Calculated properties

crystal  space group  method  remark  highest optical phonon frequency at Γ [1/cm]
Mo5Cr3  P4/mmm  PET-OMat-S (machine-learned potential)  without LO-TO splitting  285